Computed values

Al(Me-amd)(C2H5)2* → Al(C2H5)2* + Me-amd* on Al/Ni-terminated NiAl(110), Me-amd: N,N'-dimethylacetamidinate
functional: rev-vdW-DF2
Al-N distance in the transition state (breaking bond): 3.06 Å
magnitude of the transition state's imaginary frequency (rigid slab): 34 cm-1
net Bader charge on the adsorbate in the transition state: -0.20 e
zero-point correction to the forward barrier: -0.04 eV

surface reaction Al(N(CH3)3)_ads → Al_ads + N(CH3)3_ads on Al/Sc-terminated Al3Sc(111)
functional: rev-vdW-DF2
Al-N distance in the transition state (breaking bond): 3.21 Å
magnitude of the transition state's imaginary frequency (rigid slab): 76 cm-1
net Bader charge on the adsorbate in the transition state: 0.06 e
zero-point correction to the forward barrier: -0.07 eV